{"compound": "PrRu4Sb12", "space_group": "Im-3", "method": "r2SCAN", "electrons per atom (filled shells, Pr 5d)": 2.1, "band centre from the Fermi level (filled shells, Pr 5d) [eV]": -2.62, "electrons per atom (filled shells, Ru 4d)": 7.6, "band centre from the Fermi level (filled shells, Ru 4d) [eV]": -1.89, "electrons per atom (filled shells, Sb 5s)": 1.6, "band centre from the Fermi level (filled shells, Sb 5s) [eV]": -9.08}
{"compound": "La2CoCuGa", "space_group": "P21/m", "method": "r2SCAN", "electrons per atom (filled shells, La 5d)": 2.3, "band centre from the Fermi level (filled shells, La 5d) [eV]": -1.77, "electrons per atom (filled shells, La 4f)": 0.2, "band centre from the Fermi level (filled shells, La 4f) [eV]": -1.40, "electrons per atom (filled shells, Co 3d)": 7.8, "band centre from the Fermi level (filled shells, Co 3d) [eV]": -2.14}
{"compound": "Ba3CaLa2Cu6O13", "space_group": "Cm", "method": "r2SCAN+U", "electrons per atom (filled shells, Ba 5p)": 5.9, "band centre from the valence band top (filled shells, Ba 5p) [eV]": -11.17, "electrons per atom (filled shells, La 5d)": 1.2, "band centre from the valence band top (filled shells, La 5d) [eV]": -3.01, "electrons per atom (filled shells, La 4f)": 0.3, "band centre from the valence band top (filled shells, La 4f) [eV]": -1.79}
{"compound": "Ba4Mn3O7(BO3)", "space_group": "Amm2", "method": "r2SCAN+U", "electrons per atom (filled shells, Ba 5p)": 5.9, "band centre from the valence band top (filled shells, Ba 5p) [eV]": -10.77, "electrons per atom (filled shells, Mn 3d)": 5.0, "band centre from the valence band top (filled shells, Mn 3d) [eV]": -3.46, "electrons per atom (filled shells, B 2p)": 1.1, "band centre from the valence band top (filled shells, B 2p) [eV]": -4.37}
{"compound": "BaNiIn4", "space_group": "Pmma", "method": "r2SCAN", "electrons per atom (filled shells, In 5p)": 2.2, "band centre from the Fermi level (filled shells, In 5p) [eV]": -3.05}
{"compound": "SrCu2", "space_group": "I41/amd", "method": "r2SCAN", "electrons per atom (filled shells, Cu 3d)": 9.9, "band centre from the Fermi level (filled shells, Cu 3d) [eV]": -2.96}
{"compound": "Ti2Co3Ga", "space_group": "P-3m1", "method": "r2SCAN", "electrons per atom (filled shells, Ga 4p)": 2.8, "band centre from the Fermi level (filled shells, Ga 4p) [eV]": -3.49}
{"compound": "ZrAs2Se", "space_group": "P4mm", "method": "r2SCAN+rVV10", "electrons per atom (filled shells, Zr 4d)": 2.9, "electrons per atom (filled shells, As 4s)": 1.7, "band centre from the Fermi level (filled shells, As 4s) [eV]": -10.61, "electrons per atom (filled shells, As 4p)": 3.3, "electrons per atom (filled shells, Se 4p)": 4.6, "band centre from the Fermi level (filled shells, Se 4p) [eV]": -3.25}
{"compound": "Cs2Bi2PuS6", "space_group": "C2/m", "method": "r2SCAN+rVV10", "electrons per atom (filled shells, Cs 5p)": 6.0, "band centre from the valence band top (filled shells, Cs 5p) [eV]": -8.24, "electrons per atom (filled shells, Bi 6s)": 2.0, "band centre from the valence band top (filled shells, Bi 6s) [eV]": -9.62, "electrons per atom (filled shells, Bi 6p)": 2.1, "electrons per atom (filled shells, Pu 6d)": 2.4}
{"compound": "LiTlGa2Cl8", "space_group": "R-3", "method": "r2SCAN+rVV10", "electrons per atom (filled shells, Tl 6s)": 2.0, "band centre from the valence band top (filled shells, Tl 6s) [eV]": -2.40, "electrons per atom (filled shells, Tl 6p)": 0.6, "electrons per atom (filled shells, Ga 4s)": 0.9, "band centre from the valence band top (filled shells, Ga 4s) [eV]": -7.45, "electrons per atom (filled shells, Ga 4p)": 1.5}
{"compound": "FeZr6Cl15", "space_group": "Im-3m", "method": "r2SCAN+rVV10", "electrons per atom (filled shells, Fe 3d)": 6.9, "band centre from the valence band top (filled shells, Fe 3d) [eV]": -1.67, "electrons per atom (filled shells, Zr 4d)": 2.7, "electrons per atom (filled shells, Cl 3p)": 5.4, "band centre from the valence band top (filled shells, Cl 3p) [eV]": -4.13}
{"compound": "Tl2MgNp3O12", "space_group": "P-1", "method": "r2SCAN+U", "electrons per atom (filled shells, Np 5f)": 3.5, "band centre from the valence band top (filled shells, Np 5f) [eV]": -2.08, "electrons per atom (filled shells, O 2p)": 4.5, "band centre from the valence band top (filled shells, O 2p) [eV]": -2.52}
{"compound": "La2Pd2GeBi", "space_group": "P-6m2", "method": "r2SCAN", "electrons per atom (filled shells, Bi 6p)": 3.6, "band centre from the Fermi level (filled shells, Bi 6p) [eV]": -2.46}
{"compound": "Mg3Ir2Si3", "space_group": "Pnma", "method": "r2SCAN", "electrons per atom (filled shells, Ir 5d)": 8.3, "band centre from the Fermi level (filled shells, Ir 5d) [eV]": -3.92, "electrons per atom (filled shells, Si 3p)": 3.2, "band centre from the Fermi level (filled shells, Si 3p) [eV]": -4.07}
{"compound": "LaNi4Au", "space_group": "F-43m", "method": "r2SCAN", "electrons per atom (filled shells, Au 5d)": 9.6, "band centre from the Fermi level (filled shells, Au 5d) [eV]": -4.43}
{"compound": "CuIn3", "space_group": "P2_1/m", "method": "r2SCAN", "electrons per atom (filled shells, Cu 3d)": 9.7, "band centre from the Fermi level (filled shells, Cu 3d) [eV]": -3.46, "electrons per atom (filled shells, In 5s)": 1.2, "band centre from the Fermi level (filled shells, In 5s) [eV]": -5.08, "electrons per atom (filled shells, In 5p)": 1.9, "band centre from the Fermi level (filled shells, In 5p) [eV]": -3.75}
{"compound": "Zr6IrN4", "space_group": "Cmcm", "method": "r2SCAN", "electrons per atom (filled shells, Zr 4d)": 2.7, "band centre from the Fermi level (filled shells, Zr 4d) [eV]": -3.32, "electrons per atom (filled shells, Ir 5d)": 7.9, "band centre from the Fermi level (filled shells, Ir 5d) [eV]": -3.36, "electrons per atom (filled shells, N 2p)": 4.1, "band centre from the Fermi level (filled shells, N 2p) [eV]": -5.13}
{"compound": "Sc3TiRu4", "space_group": "R-3m", "method": "r2SCAN", "electrons per atom (filled shells, Sc 3d)": 1.8, "band centre from the Fermi level (filled shells, Sc 3d) [eV]": -1.91, "electrons per atom (filled shells, Ti 3d)": 2.7, "band centre from the Fermi level (filled shells, Ti 3d) [eV]": -1.97, "electrons per atom (filled shells, Ru 4d)": 7.5, "band centre from the Fermi level (filled shells, Ru 4d) [eV]": -1.87}
{"compound": "RbNpSn2Br8", "space_group": "P2/m", "method": "r2SCAN+U", "electrons per atom (filled shells, Rb 4p)": 6.0, "band centre from the valence band top (filled shells, Rb 4p) [eV]": -10.21, "electrons per atom (filled shells, Np 6d)": 1.7, "electrons per atom (filled shells, Np 5f)": 4.2, "band centre from the valence band top (filled shells, Np 5f) [eV]": -0.50, "electrons per atom (filled shells, Sn 5s)": 2.0}
{"compound": "C14H34CuN4O18S2", "space_group": "P-1", "method": "r2SCAN+rVV10", "electrons per atom (filled shells, N 2p)": 3.6, "band centre from the valence band top (filled shells, N 2p) [eV]": -6.95, "electrons per atom (filled shells, H 1s)": 0.5, "band centre from the valence band top (filled shells, H 1s) [eV]": -7.41, "electrons per atom (filled shells, Cu 3d)": 9.2, "band centre from the valence band top (filled shells, Cu 3d) [eV]": -2.02}
{"compound": "TlCuOsO5", "space_group": "C2/c", "method": "r2SCAN+U", "electrons per atom (filled shells, Os 5d)": 5.0, "band centre from the Fermi level (filled shells, Os 5d) [eV]": -5.82, "electrons per atom (filled shells, O 2p)": 4.8, "band centre from the Fermi level (filled shells, O 2p) [eV]": -4.25}
{"compound": "Ba6IrAu3", "space_group": "P21/c", "method": "r2SCAN", "electrons per atom (filled shells, Ba 5p)": 6.0, "band centre from the Fermi level (filled shells, Ba 5p) [eV]": -14.14, "electrons per atom (filled shells, Ir 5d)": 8.9, "band centre from the Fermi level (filled shells, Ir 5d) [eV]": -1.92, "electrons per atom (filled shells, Au 5d)": 9.9, "band centre from the Fermi level (filled shells, Au 5d) [eV]": -4.51}
{"compound": "ThCu3Al2", "space_group": "Cmmm", "method": "r2SCAN", "electrons per atom (filled shells, Al 3p)": 2.5, "band centre from the Fermi level (filled shells, Al 3p) [eV]": -3.19}
{"compound": "KNaNdNbO5", "space_group": "P4/nmm", "method": "r2SCAN", "electrons per atom (filled shells, K 3p)": 6.0, "band centre from the valence band top (filled shells, K 3p) [eV]": -12.70, "electrons per atom (filled shells, Nd 5d)": 1.2, "band centre from the valence band top (filled shells, Nd 5d) [eV]": -2.58, "electrons per atom (filled shells, Nb 4d)": 2.6, "band centre from the valence band top (filled shells, Nb 4d) [eV]": -3.36}